Calculated properties

We ran ωB97M-V//r2SCAN+rVV10 on the reaction Zr* + 4 F* + HCOOH(g) → Zr vacancy + ZrF3(HCOO)(g) + HF(g) at a top Zr atom (originally bonded to already come out onto the surface, 6.4 Å from its site, and has 6 F) on fluorinated monoclinic ZrO2(-111), with 18.0 F per nm² (in a rebuilt form of the surface, 1.33 nm² cell) (remark: r2SCAN+rVV10 missed its lab check on which materials etch; the surface has many rebuilt forms, and lower ones may exist; the surface is metastable, as it has a lower form) and found that its net reaction energy per atom removed is 2.74 eV.

We ran DFT-HSE06 on Co on Si's site in zinc-blende SiGe (space group F-43m) (an ordered alloy, in its lowest form at each charge) (remark: it may have changed its form; not checked against measurements) and found that its change in defect formation energy at +1% strain under uniaxial stress along [110] for charge state 0, most favorable orientation is -55 meV.

We ran LAK on r2SCAN geometries on a Zn atom (bonded to 4 O; 3.57 Å from the defect) at an O vacancy holding one H (charge -1; as H on metal; the missing O was bonded to 1 In and 3 Zn; nearest metals Zn at 1.5 Å, Zn at 1.8 Å, In at 2.0 Å, Zn at 2.5 Å and Zn at 3.1 Å) in non-crystalline In-Zn oxide of metal composition In:Zn = 1:3 (remark: such values missed their lab check; a learned potential made the glass; it may ionize in a larger cell; metals trap two of the electrons, and in HSE06 such forms are almost never as stable as charge +1) and found that its ⁶⁷Zn quadrupolar coupling constant C_Q is 15.9 MHz.

We ran r2SCAN molecular dynamics on one impact of a neutral 25 eV He atom on H/Si(100)-(2×1) (two H per dimer, one on each atom) (incident along the normal, on a line that passes 1.92 Å from Si 1.2 Å below the top and 0.14 Å from Si 2.5 Å below the top, slab at 0 K, depths below the host's highest atom, negative above it) (remark: the pseudopotentials make the closest collision's repulsion too low; one trajectory, not a mean) and found that its E_kin of the projectile at 0.4 fs is 24.99 eV, its E_kin of the projectile at 2.2 fs is 24.98 eV, its E_kin of the projectile at 4.1 fs is 24.92 eV, its E_kin of the projectile at 6 fs is 24.67 eV, its E_kin of the projectile at 7.9 fs is 23.63 eV and its E_kin of the projectile at 9.9 fs is 20.47 eV.

When the gas-phase ligand exchange SiH2I2 + AlCl3 → SiHClI2 + AlHCl2 is calculated with CCSD(T)//ωB97X-D3(BJ) (remark: not checked against measurements; its basis overbinds saddles with such heavy atoms, so the barrier is probably too low), the enthalpy of activation at 298 K (singlet pathway, from separated reactants) is 67.3 kJ/mol.

When gaseous PMe⁺ (doublet, cation of: methylphosphorus) is calculated with ωB97X-D3(BJ), the zero-point vibrational energy is 0.918 eV, the min. harmonic vib. freq. is 351 cm⁻¹ and the highest ν_harm is 3147 cm⁻¹.

When substitutional nickel on the gallium site (Ni_Ga) in AsGa (total magnetization (μB): 2 for q = -1, 1 for q = -2) is calculated with DFT-HSE06 (remark: such energies were too low in their lab check), the vertical optical ionization energy, electron to the conduction band, initial charge state -2 is 0.24 eV and the Eem^vert (h⁺ capture, initial q = -2) is 1.12 eV.

When an isolated pair of neutral C and Pb atoms (lowest electronic state found, classical scattering by the repulsive part of the potential, by centre-of-mass energy) is calculated with scalar-relativistic LDA (remark: not checked against measurements), the momentum transfer cross-section σmt at a collision energy of 100 eV is 2.94 Å², the momentum transfer cross-section σmt at a collision energy of 300 eV is 1.75 Å², the momentum transfer cross-section σmt at a collision energy of 1000 eV is 0.879 Å² and the momentum transfer cross-section σmt at a collision energy of 3000 eV is 0.408 Å².